1. rhombohedral Hf1 N4 Sc4 [R-3m, #166]: r²SCAN plasma energy ħω_p along a 4.3 eV, plasma frequency ω_p along c 1.9 eV
2. orthorhombic Li2 O4 U1 [Pnma, #62], holes: HSE06+SOC (remark: The holes are so heavy that they may hop rather than move in bands, which the calculation assumes) peak τ-scaled power factor σS²/τ at 300 K 11 ×10¹⁰ W/(m K² s), peak τ-scaled power factor σS²/τ at 600 K 15 ×10¹⁰ W/(m K² s), peak τ-scaled power factor σS²/τ at 900 K 16 ×10¹⁰ W/(m K² s)
3. tetragonal Cd4 S1 Se1 Te2 [I-42m, #121], at 300 K: r2SCAN+rVV10 a-axis κ_ph within one 100 nm crystallite 1.8 W/m·K, intragranular κ_lat along the b axis (grain size 100 nm) 1.8 W/m·K, c-axis κ_ph within one 100 nm crystallite 1.4 W/m·K
4. cubic Be1 Hg3 Te4 [P-43m, #215], at 300 K: r2SCAN+rVV10 lattice contribution to the thermal conductivity 0.74 W/m·K, lattice thermal conductivity κ_pure of isotopically pure material 0.75 W/m·K, κ_L at 100 nm grain size 0.54 W/m·K, phonon thermal diffusivity 0.59 mm²/s, isochoric heat capacity Cv 1.26 MJ/(m³ K), heat-capacity-weighted anharmonic linewidth-to-frequency ratio in percent 6.8